Simulation summary

According to DFT (PBEsol), Mo1 Ti1 [Cmme, orthorhombic] has a lowest optical phonon at the zone centre (negative if imaginary) of 76.64 cm⁻¹. At the r2SCAN meta-GGA level, Al1 Au2 Ti1 [Fm-3m, cubic] shows a density of states within about 0.2 eV of the Fermi level of 0.456 states/eV per atom and a mean Fermi velocity of 4.921 10⁵ m/s.